First-principles data

Q: What does r2SCAN+U give for the (210) surface of MgW2O6 (Pmn21) (ending in O over O and W2O)?
A: The change in distance of the outermost O atoms from the slab midplane on relaxation is 0.81 angstrom.